First-principles data

Formula & Space group & System & Method & Remark & Highest zone-center phonon frequency [cm-1] \\
\hline
Sr2IrRuFe2Si4 & C222, orthorhombic & - & r²SCAN & doubtful; without LO-TO splitting & 422 \\
AlPO4 & P21 & +2.4% biaxial strain in the (001) plane, other dimensions held & PET-OMat-S (machine-learned potential) & without LO-TO splitting & 1242 \\
W2Cu & P-3m1, trigonal & - & SevenNet-0 (machine-learned potential) & without LO-TO splitting & 196 \\
Be2CuAlTe4 & I-42m, tetragonal & at a pressure of 3 GPa & r²SCAN & without LO-TO splitting & 492 \\
LaY2Al9 & R-3m, rhombohedral & - & GGA-PBEsol & without LO-TO splitting & 382 \\
HfZrRu2As2 & P-4m2 & - & PET-OMAD-S (machine-learned potential) & without LO-TO splitting & 206 \\
Ta2Mo2CN & P-3m1, trigonal & - & HSE & without LO-TO splitting & 698 \\
Zr3Ti3CuSe2 & P-62m & - & SevenNet-0 (machine-learned potential) & without LO-TO splitting & 211 \\